Simulation summary

Ima2 Ca2Ga2O5(010) on F-43m ZnS(110) | r2SCAN+rVV10 with HSE06 band edges | valence band lineup (Ca2Ga2O5 measured from ZnS): -1.14 eV | conduction band lineup (Ca2Ga2O5 measured from ZnS): -0.538 eV